Crystal, Symmetry, System, Theory, Remark, Result
amorphous 1:1:4 indium-gallium-zinc oxide, -, "Ga atom (bonded to 4 O; to 5 O without the defect; 1.98 Å from the defect) at an O vacancy (charge +2; the missing O was bonded to 1 In, 1 Ga and 2 Zn; nearest metals Ga at 2.0 Å, Zn at 2.1 Å, Zn at 2.6 Å, In at 2.7 Å and Zn at 3.2 Å)", DFT (r2SCAN), "not checked against measurements; a learned potential made the glass; includes a lasting rearrangement of the glass; without the cell's charged background, about 0.2 eV higher per unit of positive charge; with the core hole its sign may differ", Ga 1s XPS binding energy shift (initial-state approximation) referenced to the mean of all Ga sites in the defect-free film 0.22 eV; initial-state Ga 1s core-level binding energy shift relative to the same atom in the defect-free structure 0.10 eV
oxygen vacancy near the a-HfO2/a-In3GaZn2O8 interface, -, "0.5 Å into the amorphous In3GaZn2O8 from interface 1, total charge +1, reaction: H in the O vacancy → the vacancy + H on a nearby anion", HSE06 + transition-state theory with a kT/h prefactor, one path at one site in one model; the products have a lower arrangement; not checked against measurements, log10(k_rev/s⁻¹) with zero-point energy correction at 125 °C -1.7; log10(k_rev/s⁻¹) with zero-point energy correction at 400 °C 4.5
InGaZnO4, P2/m, "interstitial H next to interstitial O, Ga and Zn ordered in rows, charge +1, C1 symmetry, local vibrational mode: the 3rd highest of 4, shared by the defect's O and H", DFT (r2SCAN), "its lab check passed, but had no case like this", H→D isotope shift of the defect's harmonic vibrational frequency -1.3 cm⁻¹; H/D wavenumber ratio in the harmonic approximation on deuteration of the defect 1.001; harmonic ¹⁶O → ¹⁸O isotope shift for the defect O atom -16.0 cm⁻¹; ν_harm(¹⁸O) − ν_harm(¹⁶O) for substitution of one oxygen atom 1.45 Å from the O of the defect -33.8 cm⁻¹
monoclinic hafnia, -, "complex formed by interstitial H and F on the O site, O site in a shell of 3 Hf, mean radius 2.08 Å, charge states +1 and 0 with net moments of 1 μB and 0 μB respectively, the +1 state being metastable", HISS + one-dimensional multiphonon theory with HSE06 coupling, "one charge is never the lowest (negative U); one vibration describes it poorly; the host also self-traps holes; such values missed their lab check badly, and real capture can be far faster", "direct multiphonon-emission cross section for valence-band hole capture at 300 K, q = 0 8.4e-18 cm²"